First-principles data

PBEsol predicts that a neutral Sn-on-Cd antisite in BaCdSnH2 [P3m1] (40-atom cell) has an average outward displacement of the defect's nearest neighbors of -0.272 Å and a max. displacement of host atoms of 0.272 Å.

r2SCAN+D3(BJ) predicts that the (111) surface of Au3Li [Pm-3m] (6.9 Å film) has an electron work function of 4.6 eV.

LDA gives ordered Si2.5Ge0.5C2 [Cm, no. 8] (remark: doubtful: it includes the strain energy of another functional's geometry) a ΔH_f of 0.0 eV atom⁻¹.

PBE+D3(BJ) predicts that Hf2VSe6 [C2/m, no. 12] has an electronic DOS in a window of about ±0.2 eV centered on the Fermi energy of 0.515 states/eV per atom, a spin polarisation of the electronic states near the Fermi level of 76.54 % and a highest spin moment of any atom of 1.241 μ_B.

MACE-MPA-0 (machine-learned potential) predicts that the (110) facet of chalcopyrite zinc germanium arsenide [I-42d, no. 122] (d_slab = 4.0 Å) has a surface energy per unit area of 0.5 J/m².

LDA predicts that the (100) facet of ordered Si1.5Ge0.5C [I-4m2, no. 119] (d_slab = 9.8 Å) has a calculated energy band gap of 0.0 eV.

rVV10 predicts that a Sb substitutional on Te (site 4 of 4) in ordered W0.25Mo0.75Te2 [P-6m2, no. 187] (with 12.5% antimony) has a lattice parameter along the a axis of 3.577 Å, a unit-cell parameter c of 28.42 Å, an average distance from the dopant site to its 3 nearest neighbors of 2.834 Å and a relative change in mean atomic volume of -1.308 %.

PBE+D3(BJ) gives MgCdZnS2O [Cmc21] an average volume per atom of 18 Å3/atom.

LDA gives the (010) surface of RhSi [P21/c] (9.2 Å film) an electronic DOS in a window of about ±0.2 eV centered on the Fermi energy of 0.314 states/eV per atom.

PBEsol gives the (110) facet of L10 NiPt [P4/mmm, no. 123] (d_slab = 9.5 Å) an electron work function of 5.4 eV.

SevenNet-l3i5 (machine-learned potential) predicts that a neutral Ge-on-Sn antisite in SnGeO4 [Pnc2] (24-atom cell, from the pure elements) has a ΔE_f of 0.4 eV.

HSEsol predicts that a 2D sheet of β-lead(II) oxide [Pbcm, no. 57] (2 monolayers) has an ionization potential (IP) of 5.4 eV.

optB88-vdW predicts that the (100) surface of Zr2Ga [I4/mcm] (9.9 Å film) has an electron work function of 2.8 eV.

EAM (force field) gives the (100) facet of Ag3Al [I4/mmm, no. 139] (d_slab = 6.0 Å) a surface energy per unit area of 1.0 J/m².

r2SCAN gives the (110) surface of L10 CoPt [P4/mmm] (7.6 Å film) a calculated energy band gap of 0.0 eV. In experiments on bulk CoPt (phase not stated), the band gap is 0 eV (metallic, no gap).

PBEsol gives a neutral Zn vacancy in B2 TiZn [Pm-3m] (32-atom cell) a calculated E_LUMO − E_HOMO of 0.000 eV.

PBEsol predicts that a neutral vacancy on the Sc sublattice (site 1 of 2) in ordered Sc0.5In0.5N [P-3m1, no. 164] (36-atom cell, chemical potentials of the pure elements) has a ΔE_f of 9.2 eV.

LDA gives the (001) facet of manganese monogermanide [P213, no. 198] (d_slab = 4.7 Å) an electronic DOS in a window of about ±0.2 eV centered on the Fermi energy of 0.758 states/eV per atom, a spin polarisation of the electronic states near the Fermi level of -21.84 % and a highest spin moment of any atom of 2.646 μ_B.

PBEsol predicts that a 2D sheet of gallium(II) sulfide has an ionization potential (IP) of 6.3 eV.

LDA gives BAlAsSb [Cm, no. 8] an average volume per atom of 20 Å3/atom.

r2SCAN gives a neutral vacancy on the Ca sublattice in CaCo2As2 [I4/mmm, no. 139] (25-atom host supercell) an electronic DOS in a window of about ±0.4 eV centered on the Fermi energy of 0.545 states/eV per atom, a spin polarisation of the electronic states near the Fermi level of 8.47 %, a total spin moment m_s of the cell of 7.172 μ_B and a highest spin moment of any atom of 0.771 μ_B.

r2SCAN predicts that a neutral Ga vacancy in ScGaN2 [R-3m] (28-atom cell) (remark: doubtful: the moment doesn't fit the electron count, so bands are partly filled on this k-mesh) has a total spin moment m_s of the cell of 1.943 μ_B and a highest spin moment of any atom of 0.239 μ_B.

WC predicts that the (001) facet of TiAl4 [C2/m, no. 12] (d_slab = 10.2 Å) (remark: doubtful: it includes the strain energy of another functional's geometry) has a surface energy per unit area of 1.4 J/m².

PET-OMat-S (machine-learned potential) predicts that neutral Li in an interstitial position in ordered W0.75Mo0.25S2 [Pmm2, no. 25] (24-atom cell, chemical potentials of the pure elements) (remark: doubtful: it includes the strain energy of another functional's geometry) has a ΔE_f of -1.0 eV.